Calculated properties

Formula & Case & Method & Remark & Result \\
\hline
amorphous In-Zn-O with In:Zn = 1:3 & O atom (bonded to 1 In and 3 Zn; 3.44 Å from the defect) at an O vacancy holding two H (charge 0; as two H on metals; the missing O was bonded to 1 In and 3 Zn; nearest metals Zn at 2.1 Å, Zn at 2.1 Å, Zn at 2.3 Å, In at 2.3 Å and Zn at 3.2 Å) & HSE06 on r2SCAN geometries & such values missed their lab check; a learned potential made the glass & quadrupole coupling C_Q of ¹⁷O 3.67 MHz \\
In-Ga-Zn oxide (amorphous, 2:1:2 metal atomic ratio) & O atom (bonded to 3 In and 1 Zn at 1.95 to 2.29 Å), pristine, quenched model 3 & HSE06 on r2SCAN geometries & such values missed their lab check; a learned potential made the glass & quadrupole coupling C_Q of ¹⁷O -2.48 MHz \\
amorphous Ga-Zn-O with Ga:Zn = 1:5 & O atom (bonded to 1 Ga and 3 Zn; 3.27 Å from the defect) at an O vacancy holding two H (charge 0; as two H on metals; the missing O was bonded to 2 Ga and 1 Zn; nearest metals Ga at 1.7 Å, Zn at 1.9 Å, Ga at 2.9 Å, Zn at 3.4 Å and Zn at 3.6 Å) & r2SCAN meta-GGA & such values missed their lab check; a learned potential made the glass; includes a lasting rearrangement of the glass & quadrupole coupling C_Q of ¹⁷O -2.05 MHz; field-gradient asymmetry η 0.29 \\
In-Ga-Zn oxide (amorphous, 2:1:1 metal atomic ratio) & O atom (bonded to 3 In and 1 Ga; 3.62 Å from the defect) at an O vacancy (charge +2; the missing O was bonded to 2 In and 2 Zn; nearest metals Zn at 2.2 Å, Zn at 2.4 Å, In at 2.5 Å, In at 2.7 Å and Ga at 2.9 Å) & HSE06 on r2SCAN geometries & such values missed their lab check; a learned potential made the glass; includes a lasting rearrangement of the glass; the sign means little, as η is near 1 & quadrupole coupling C_Q of ¹⁷O -1.97 MHz \\
amorphous Ga2O3 & O atom (bonded to 3 Ga; 2.88 Å from the defect) at an O vacancy holding one H (charge +1; as H on metal; the missing O was bonded to 3 Ga; nearest metals Ga at 1.8 Å, Ga at 1.8 Å, Ga at 2.6 Å, Ga at 3.1 Å and Ga at 3.4 Å) & LAK on r2SCAN geometries & such values missed their lab check; a learned potential made the glass & quadrupole coupling C_Q of ¹⁷O 6.27 MHz \\
amorphous In-Zn oxide (In:Zn = 1:1) & O atom (bonded to 3 In; 2.71 Å from the defect) at an O vacancy holding one H (charge +1; as H on metal; the missing O was bonded to 1 In and 3 Zn; nearest metals Zn at 1.9 Å, Zn at 2.0 Å, Zn at 2.1 Å, Zn at 2.7 Å and In at 3.0 Å) & r2SCAN meta-GGA & such values missed their lab check; a learned potential made the glass; includes a lasting rearrangement of the glass & quadrupole coupling C_Q of ¹⁷O 4.85 MHz; field-gradient asymmetry η 0.43 \\
amorphous In-Ga-Zn oxide (In:Ga:Zn = 1:3:2) & O atom (bonded to 1 In, 1 Ga and 1 Zn at 1.81 to 2.10 Å), defect-free, quenched sample 5 & LAK on r2SCAN geometries & such values missed their lab check; a learned potential made the glass & quadrupole coupling C_Q of ¹⁷O 4.06 MHz \\
amorphous InGaZnO4 with a low mass density of 4.75 g cm⁻³ & O atom (bonded to 2 Ga and 1 Zn; 2.55 Å from the defect) at an O vacancy holding two H (charge 0; as two H on metals; the missing O was bonded to 2 In, 1 Ga and 1 Zn; nearest metals In at 2.0 Å, Ga at 2.3 Å, In at 2.5 Å, Zn at 2.5 Å and Zn at 3.4 Å) & r2SCAN meta-GGA & such values missed their lab check; a learned potential made the glass & quadrupole coupling C_Q of ¹⁷O 5.05 MHz; field-gradient asymmetry η 0.87 \\
amorphous Ga-Zn oxide (Ga:Zn = 5:1) & O atom (bonded to 1 Ga and 2 Zn at 1.88 to 1.93 Å), defect-free, quenched sample 1 & HSE06 on r2SCAN geometries & such values missed their lab check; a learned potential made the glass & quadrupole coupling C_Q of ¹⁷O 5.56 MHz \\
amorphous In-Ga-Zn oxide (In:Ga:Zn = 2:3:1) & O atom (bonded to 1 In, 1 Ga and 1 Zn at 1.80 to 2.13 Å), defect-free, quenched sample 1 & r2SCAN with semicore states & such values missed their lab check; a learned potential made the glass & quadrupole coupling C_Q of ¹⁷O -5.09 MHz \\
In-Ga-Zn oxide (amorphous, 2:2:1 metal atomic ratio) & O atom (bonded to 2 Ga and 1 Zn at 1.82 to 1.99 Å), pristine, quenched model 2 & r2SCAN with semicore states & such values missed their lab check; a learned potential made the glass & quadrupole coupling C_Q of ¹⁷O 5.23 MHz \\
In-Ga-Zn oxide (amorphous, 4:2:3 metal atomic ratio) & O atom (bonded to 3 In; 3.84 Å from the defect) at an O vacancy (charge 0; the missing O was bonded to 3 In; nearest metals In at 1.6 Å, In at 2.0 Å, In at 2.2 Å, Ga at 3.0 Å and Zn at 3.2 Å) & r2SCAN meta-GGA & such values missed their lab check; a learned potential made the glass & quadrupole coupling C_Q of ¹⁷O 6.06 MHz; field-gradient asymmetry η 0.20 \\